Within PBEsol, MgCd2CuO4 (Cmmm, orthorhombic) is found to have a bulk modulus of 138 GPa.
Sb2OSSe (C2/m, monoclinic) was studied in SevenNet-0+D3(BJ) (machine-learned potential), where its bulk modulus equals 32 GPa.
Within PET-MAD-S 1.6 (machine-learned potential), ScZr4N4 (I4/m, tetragonal) is found to have a bulk modulus of 191 GPa.
Within PET-OMat-S (machine-learned potential), AgCuAl2Se4 (I-42m, tetragonal) is found to have a bulk modulus of 59 GPa.
MgAg2SnTe2Se2 (Fmm2, orthorhombic) was studied in SevenNet-l3i5 (machine-learned potential), where its bulk modulus equals 39 GPa.
RhAsP (P21/c, monoclinic) was studied in PBEsol, where its bulk modulus equals 169 GPa.
Within rVV10, ordered Nb2Se0.75S0.25 (I4mm, tetragonal) is found to have a bulk modulus of 78 GPa.
In7P6As (R3m, rhombohedral) was studied in PBEsol, where its bulk modulus equals 65 GPa.
Within PBEsol, Sr2MnO3F (P4/nmm, tetragonal) (remark: not the ground state) is found to have a bulk modulus of 113 GPa.
Within PBEsol, ordered Mg0.75Hg0.25Te0.5Se0.5 (Cmm2, orthorhombic) is found to have a bulk modulus of 41 GPa.
Within PET-MAD-S 1.6 (machine-learned potential), ScTi7As8 (Cm, monoclinic) is found to have a bulk modulus of 107 GPa.
CaPt3Al2 (P6/mmm, hexagonal) was studied in r2SCAN, where its bulk modulus equals 147 GPa.
In7P4As3 (Cm) was studied in GFN1-xTB (tight binding), where its bulk modulus equals 61 GPa.
Au4Ag3Al (P4/mmm, tetragonal) was studied in PBEsol, where its bulk modulus equals 141 GPa.
cubic perovskite CsCaH3 was studied in HSE06, where its bulk modulus equals 24 GPa.
Ru2AgCu3 (Amm2) was studied in r2SCAN, where its bulk modulus equals 187 GPa.
K2HfF6 (P-62m, hexagonal) was studied in SevenNet-l3i5 (machine-learned potential), where its bulk modulus equals 50 GPa.
IrBi2O6 (Pc, monoclinic) was studied in SevenNet-l3i5 (machine-learned potential), where its bulk modulus equals 68 GPa.
PdPt3Te8 (R-3, rhombohedral) was studied in MACE-MPA-0 (machine-learned potential), where its bulk modulus equals 70 GPa.
spinel CdAl2O4 (Fd-3m) was studied in HSE06, where its bulk modulus equals 197 GPa.
Ru4Co3NiAl8 (I4/mmm, tetragonal) was studied in PET-OMat-S (machine-learned potential), where its bulk modulus equals 184 GPa.
TiMnCoGe (F-43m, cubic) was studied in SevenNet-0 (machine-learned potential), where its bulk modulus equals 163 GPa.
Within r2SCAN, A15 W3Si (Pm-3n) is found to have a bulk modulus of 298 GPa.
Within PBEsol, MgSnP (P4/nmm, tetragonal) is found to have a bulk modulus of 40 GPa.
MgBe7C4 (P-43m, cubic) was studied in PET-MAD-S 1.6 (machine-learned potential), where its bulk modulus equals 169 GPa.
Within PBEsol, ordered ScAs0.375P0.125Sb0.5 (I4/mmm, tetragonal) is found to have a bulk modulus of 82 GPa.
Within PBEsol, RaI4 (P-1, triclinic) is found to have a bulk modulus of 13 GPa.
Within r2SCAN, Hf7NbIn4 (Cm) is found to have a bulk modulus of 115 GPa.
Within PBEsol, TaMo2MnRu2 (I4/mmm, tetragonal) is found to have a bulk modulus of 280 GPa.
Mn5Te4 (I4/m) was studied in MACE-MPA-0 (machine-learned potential), where its bulk modulus equals 31 GPa.
Within HSE06, Zr2VAuN (P4/mmm, tetragonal) is found to have a bulk modulus of 188 GPa.
Within MACE-MPA-0 (machine-learned potential), Cu2SiSeTe2 (Cmc21, orthorhombic) is found to have a bulk modulus of 48 GPa.